| Formula | System | Functional | Remark | Result |
|---|---|---|---|---|
| amorphous SiO2 with 4.1 OH/nm² | reaction O-H* + Mo(C6H6)2 → O-Mo(C6H6)(C6H6·H)*, at a gas pressure of 10 Pa, in a 1.45 nm² simulation cell | transition-state theory on rev-vdW-DF2//r2SCAN+rVV10 | this method missed its lab check on sticking probabilities; a lower path may exist; one patch of a glass that a learned potential made; the slab has a lower form | activation energy for reaction out of the adsorbed state from the Arrhenius equation at 250 °C 0.81 eV; log10(k/s⁻¹) from the adsorbed state at 250 °C 4.5; decadic logarithm of the reverse reaction rate constant, k in s⁻¹, at 250 °C 5.4 |
| bare Ru(0001) surface | reaction [C4H10O3P]H* + Hf(NMe2)4 → [C4H10O3P]Hf(NMe2)3* + HNMe2 (Hf(NMe2)4 = tetrakis(dimethylamido)hafnium) at a full inhibitor layer of butylphosphonic acid (bound by BuPO3H2 → PC4H10O3* + ½ H2; 5.7 per nm²), at a gas pressure of 10 Pa, in a 1.57 nm² simulation cell | transition-state theory on r2SCAN+rVV10 | not checked against measurements; a lower path may exist; from a constrained structure, not a true saddle; the reference layer relaxed to a lower form; with estimated vibrations | activation energy for reaction out of the adsorbed state from the Arrhenius equation at 250 °C 5.53 eV; log₁₀ of the Arrhenius prefactor for the surface reaction starting from the adsorbed state, in s⁻¹, at 250 °C 8.6; log10(k/s⁻¹) from the adsorbed state at 250 °C -44.7; log10 γ (γ = reaction probability per collision) at 250 °C -57.3 |